{"formula": "TaNbCo intermetallic", "sg": "P4/mbm", "case": "(1,1) superlattice", "xc": "optPBE-vdW", "D(E) averaged from about 0.4 eV below to about 0.4 eV above E_F [states/eV per atom]": 0.963}